{"compound": "CoIr2Ni", "space_group": "C2/m", "system": "ε_[100] = +0.75%, uniaxial", "method": "DFT-r2SCAN", "magnetic moment per atom [μ_B/atom]": 0.95}
{"compound": "NiCoS2", "space_group": "P-4m2", "method": "rVV10", "remark": "not the ground state", "magnetic moment per atom [μ_B/atom]": 0.27}